Crystal  Case  Theory  Stretched C-H bond length in the TS geometry (bond breaking) [angstrom]  H-O bond length in the transition state (forming bond) [angstrom]  Absolute value of the transition-state imaginary frequency, frozen slab [cm-1]  Bader charge on the adsorbate in the transition state (net) [e]  ΔE_ZPE‡ for the forward reaction [eV]
reaction dmpd* + O* → CH3C(CH)CHC(CH2)CH3* + OH* on Ru(0001)  dmpd: 2,4-dimethylpentadienyl  rev-vdW-DF2  1.49  1.28  1568  -1.35  -0.15